Computed values

We ran r2SCAN+U on Eu3Fe5O12 (space group #230) and found that its spin moment per Eu atom is 6.00 Bohr magnetons and its spin moment per Fe atom is 3.97 Bohr magnetons.

We ran revPBE+D3 on B20 CoSi and found that its volume is 10.3 Å³/atom.